a free-standing (-111) film of 6 cation layers cut from monoclinic (P21/c) ZrO2, with 2 H2O taken up on each face, doped with 1 Si for Zr per 44 Å² cell, dopants in the outermost cation layer
functional: one-shot HSE06 on r2SCAN+rVV10 orbitals and geometries
remark: the same calculation in r2SCAN+rVV10 missed its lab check; includes a lasting rearrangement of the host
segregation energy from the film's middle (negative if favorable): -1.370 eV per Si